DFT results

NbGa3 (I4/mmm) by r²SCAN+rVV10 => magnetization M 0.00 Bohr magnetons per atom
hP16-WB3 (P63/mmc), compare: structure by BEEF-vdW => E_f (BEEF-vdW) -0.282 eV per atom, standard deviation σ_BEEF of the formation energy E_f 0.042 eV per atom, BEEF-vdW error estimate for the energy above the trial's reported lower-lying structure 2 meV per atom, proportion of the ensemble in which it is energetically favoured over the lower-lying structure from its trial report 0.00 %
RbSc3Te5 (C2/m) by r²SCAN+rVV10 => enthalpy of formation -1.47 eV per atom
orthorhombic Ag₇Ga₆Te₁₃ (C222₁, No. 20) by r2SCAN meta-GGA (remark: +0.72 eV on another face) => E_ads(COOH) − E_ads(HCOO) (r2SCAN) -0.08 eV
triclinic CuWO₄ by HSE06 hybrid DFT => theoretical minimum direct energy gap 3.67 eV, density 7.56 g cm⁻³, energy above the lowest-energy combination of other phases -10 meV per atom [measured: density 7.5 g/cm³ (298 K)]
rhombohedral LaBiOS₂ (R3̄m, No. 166) by r²SCAN+rVV10 => V/N 23.0 Å³ per atom
orthorhombic CdInF₃ (Pnma, No. 62) by r²SCAN+rVV10 => density 5.69 g cm⁻³, energy above the lowest-energy combination of other phases 90 meV per atom, cohesive energy per atom 3.51 eV per atom
monoclinic Ca₂ZrSnN₄(101̄) surface (P2/c, No. 13) by r²SCAN+D3 => surface energy σ 1.29 J m-2
monoclinic Na₂ZnSiO₄(010) surface (Pc, No. 7) by r2SCAN meta-GGA => ionization potential 5.42 eV
monoclinic Ta₂V₂C₃ (C2/m, No. 12) by r2SCAN meta-GGA => V/N 11.3 Å³ per atom
Ni3Ga2Si3 (R-3m), (11-20) surface, no spin by r2SCAN meta-GGA => WF 4.84 eV
trigonal Gd₂YO₃ClF₂ (P3̄m1, No. 164) by r²SCAN+rVV10 => maximum atomic magnetic moment μ_max 6.86 Bohr magnetons, magnetisation μ0M 0.00 T, ferromagnetic stabilization energy relative to the lowest competing magnetic order -2 meV per magnetic atom